Computed values

DFT (PBEsol) predicts that MoW2Ta3 in No. 65 has a heat of formation of -0.13 eV/atom.
HISS+SOC gives the (100) surface of Sr4BiBr5 in C2/m (9.2 Å film) a computed minimum direct energy gap of 2.002 eV.